Crystal  Symmetry  Case  Theory  Remark  Lowest value of q among the stable charge states [e]
GaAl7N8  Cm  Mg interstitial (Mg_i), alloy with ordered site occupancies  HSE06  a lower state may be missing; a charge may not be stable; the carriers may be the host's own; a further charge may be stable; this method missed its lab check  0.00
MgZnSe2  P-4m2  Cr-for-Zn substitution (Cr_Zn), alloy with ordered site occupancies  r²SCAN+rVV10 with HSE06 band edges  this method missed its lab check  -1
Zn4SeS3  P-43m  Cl interstitial (Cl_i), alloy with ordered site occupancies  HSE06  a lower state may be missing; a further charge may be stable; this method missed its lab check  -1
tetragonal MgF2  -  Au-for-Mg substitution (Au_Mg)  HSE06  a further charge may be stable  -3